First-principles data

compound & case & method & remark & E(+3/+2) − E$_V$(β-Ga$_2$O$_3$) [eV] \\
\hline
V_O–H complex near the a-SiO$_2$/β-Ga$_2$O$_3$($\bar{2}$01) interface & β-Ga$_2$O$_3$, 1.0 Å from interface 1 & HSE & one site in one model; one charge is only metastable; the passivant doesn't stay bonded at the defect; an unsure charge correction; its depth differs with its charge; this method missed its lab check & 4.40 \\